Calculated properties

Calculations on cobalt at a Σ5 coincidence-site-lattice symmetric tilt boundary in fcc Cu, (210) plane and [001] tilt axis (substituted for Cu, areal solute concentration 7.0 atoms/nm²) with PBEsol + Landauer transport (remark: the same calculation in r2SCAN missed its lab check on pure metals' clean boundaries; the solute hardly binds there; the solute's site lies off the boundary plane; the functionals differ widely on the added resistance; what a magnetic solute adds depends strongly on the functional) yield a RA_↑ of 0.402 fΩ m² and an AR_↓ of 3.21 fΩ m².